Calculated properties

According to r²SCAN+rVV10, Bi7NbSb24S48 (Cm) has a shear modulus G of 18 GPa and an E-modulus of 45 GPa.
At the HSE06 level, Pb4Bi2Se7 (R-3m) shows a theoretical smallest valence-to-conduction band separation at the same k-point of 0.89 eV and a theoretical electronic band gap Eg with SOC included of 0.37 eV.
At the r2SCAN level, δ3-molybdenum mononitride(20-21) shows a surface formation energy of 2.43 J/m².
According to r2SCAN, CuAlOSe (P2_1/c) has a shear modulus G of 24 GPa and an E-modulus of 62 GPa.
At the r2SCAN level, ZrPd6Zn (P4/mmm) shows a ρ of 10.79 g/cc, a formation energy with respect to competing phases of 9 meV atom⁻¹ and an electronic density of states at the Fermi level N(EF) of 0.68 per eV per atom.
According to r²SCAN+rVV10, a (001) slab of silver tin selenide (Ag4SnSe5) (P2_1/c) has an E_vac − E_VBM of 5.75 eV.
At the r2SCAN level, nickel titanium silicide (Ni2TiSi) (Pnma) shows a ΔHf of -0.66 eV atom⁻¹.
At the r²SCAN+rVV10 level, a (102) slab of silver bismuth copper selenide (Ag2BiCuSe4) (I-42m) shows a surface formation energy of 0.37 J/m².
At the r2SCAN level, zirconium telluride (Zr3Te) (I-4) shows a cell volume per atom of 23.0 Å³ per atom.
According to r2SCAN, the Ni-Pd-Pt compound Ni4PdPt3 (P4mm) has a cell volume per atom of 13.0 Å³ per atom.
At the r²SCAN+rVV10 level, Ag8Sn3WTe4S8 (Cm) shows a cell volume per atom of 25.4 Å³ per atom.
According to r2SCAN, ScAlCO (P6_3mc) (remark: without LO-TO splitting) has a top zone-centre optical mode of 829 cm⁻¹.